Simulation summary

At the rev-vdW-DF2 level, Li3Cl2At (space group Imm2) (-2.4% biaxial strain in the (001) plane) shows a calculated bandgap of 3.09 eV.